Q: What does LAK on r2SCAN geometries give for a Zn atom (neighbours O at 1.94, 2.04 and 2.06 Å; nearest metal Ga at 2.88 Å; 1.97 Å from the defect) at an O vacancy (charge +1; the missing O was bonded to 1 In, 1 Ga and 2 Zn; nearest metals Ga at 1.9 Å, Zn at 2.0 Å, Zn at 2.3 Å, In at 2.5 Å and Zn at 3.0 Å) in amorphous InGaZnO4 (cooled at 3 K/ps) (remark: a learned potential made the glass; this form is never the stable one in HSE06)?
A: The net s spin on the atom (in its PAW sphere) is 0.030 electrons, the net p spin on the atom (in its PAW sphere) is 0.033 electrons and the net d spin on the atom (in its PAW sphere) is 0.009 electrons.

Q: What does rev-vdW-DF2//r2SCAN+rVV10 give for MoO2Cl2 adsorbed on a full inhibitor layer of pivalic acid (bound by tBuCOOH + OH* → C5H9O2* + H2O; 2.8 per nm²) on amorphous SiO2 surface with an OH density of 4.1 nm⁻² (A = 1.45 nm² per cell) (remark: not checked against measurements; one patch of a glass that a learned potential made; the slab has a lower form)?
A: The molecular adsorption energy (negative if bound) is -0.49 eV.